DFT results

[r2SCAN+rVV10] surface-hydroxylated (0001) α-Al₂O₃ (areal density of bridging OH = 15.3 nm⁻²), C atom (in C4H10AlO4; bonded to 2 O and 2 C) of the adsorbed product of the step O-AlMe(OiPr)* + O3 → O-AlMe(OCMe2-OOOH)* (earlier: AlMe2(OiPr) monomer binds at O-H and loses Me as CH4), coverage 0.73 per nm² (remark: the product may have lower forms): distance from C to its nearest bonded O neighbour = 1.38 Å, largest bonded C–O distance = 1.47 Å, smallest bond length d(C–C) = 1.52 Å, longest C–C bond length = 1.53 Å, height h above the top non-H atom of the adsorbate-free slab = 3.4 Å